First-principles data

With r2SCAN+rVV10, we obtain for the random-alloy phase of Pt$_{0.629}$Po$_{0.371}$S$_{2}$ (P$\bar{3}$m1) an enthalpy of mixing of 67.6 meV per atom, a regular-solution interaction parameter of 0.869 eV per shared site, a crystal density of 6.69 g/cm³ and an excess volume relative to Vegard's law of 2.8 %.
Calculations on the random-alloy phase of Li$_{0.25}$Ag$_{0.75}$TaO$_{3}$ (R3c) with r²SCAN yield an enthalpy of mixing of 16.9 meV per atom, a regular-solution interaction parameter of 0.450 eV per shared site, a crystal density of 8.69 g/cm³ and an excess volume relative to Vegard's law of 1.7 %.
With r²SCAN, we obtain for the random-alloy phase of CaCu$_{0.5}$Au$_{1.5}$Si$_{2}$ (I4/mmm) an enthalpy of mixing of -1.0 meV per atom, a regular-solution interaction parameter of -0.013 eV per shared site, a crystal density of 7.75 g/cm³ and an excess volume relative to Vegard's law of 0.2 %.
With r²SCAN, we obtain for the random-alloy phase of Y$_{5}$Ir$_{1.5}$Rh$_{0.5}$In$_{4}$ (Pbam) an enthalpy of mixing of -0.7 meV per atom, a regular-solution interaction parameter of -0.021 eV per shared site, a crystal density of 7.78 g/cm³ and an excess volume relative to Vegard's law of 0.0 %.